DFT results

formula; symmetry; system; theory; remark; result
Mg3ZnSn2O8; Imm2; neutral O-site vacancy (V_O) (next to 2 Mg, 1 Sn and 1 Zn), supercell of 28 atoms; GW (G₀W₀@r2SCAN); -; "calculated largest Eg near the Fermi energy 2.894 eV; calculated energy separation between the highest filled and lowest empty states 2.894 eV"
Fe2PtNi; I4/mmm; (100) slab, 5.5 Å thin film; r2SCAN+rVV10; -; "density of states N(E) averaged over approximately EF ± 0.2 eV 0.907 states/eV per atom; spin polarization ratio near the Fermi energy -66.37 %; maximum site-projected spin moment 3.366 μB"
Cs2NaTiF6; Fm-3m; (110) slab, 9.3 Å thin film; DFT (r2SCAN); doubtful: the reference from which the result counts may be unsound; specific surface energy 0.26 J/m2
Cs2CaI2Cl2; I4/mmm; -; PET-MAD-S 1.6 (machine-learned potential); -; "GH 6.02 GPa; Hill-averaged Young's modulus 15.66 GPa; elastic constant C11 27.81 GPa; elastic constant C12 0.83 GPa; elastic constant C13 7.72 GPa; elastic constant C33 31.42 GPa"
MgAg2SiS4; I-42m; -; DFT (PBEsol); -; "elastic constant C44 23.85 GPa; Γ-point frequency of the computational cell's topmost phonon branch 496.2 1/cm; Poisson's ratio (Voigt–Reuss–Hill average) 0.378; polycrystalline longitudinal elastic wave velocity vl 4.859 km s⁻¹; transverse acoustic velocity vT in polycrystalline form 2.151 km s⁻¹; Debye temperature (elastic) 261.6 K"
BaScAuS3; P21/m; -; DFT (r2SCAN); -; calculated energy gap 0.25 eV
SrPdNiZn; R3m; (11-20) surface, 6.4 Å film; N12; doubtful: it includes the strain energy of another functional's geometry; specific surface energy 1.04 J/m2
LaTaO4; Cmc21; Hf-for-La substitution (Hf_La), 1/4 substitution; LAK; doubtful: it includes the strain energy of another functional's geometry; substitution energy E_sub 2.00 eV
Sn2S3Te; P3m1; Bi-for-Te substitution (Bi_Te), 1/4 substitution; rev-vdW-DF2; -; density of states N(E) averaged over approximately EF ± 0.4 eV 0.303 states/eV per atom
MgGa2Se3Te; C2; -; PET-OMat-S (machine-learned potential); -; mean atomic volume 28.1 Å^3/atom
Fe3CoPtNi; P4mm; -; DFT (PBEsol); -; "density of states N(E) averaged over approximately EF ± 0.2 eV 0.969 states/eV per atom; spin polarization ratio near the Fermi energy -63.94 %; maximum site-projected spin moment 2.755 μB"
V6IrAu; Pm-3; neutral B interstitial (B_i), supercell of 32 atoms; rev-vdW-DF2; -; density of states N(E) averaged over approximately EF ± 0.4 eV 1.048 states/eV per atom